First-principles data

Q: What does r2SCAN give for S diffusing interstitially in zirconium disilicide (Cmcm) (at rest S takes a site of Si and pushes that atom out) (remark: not checked against measurements)?
A: The migration energy E$_{m}$ along [100] excluding zero-point energy is 1.11 eV and the ZPE-corrected diffusion barrier along [100] is 1.10 eV.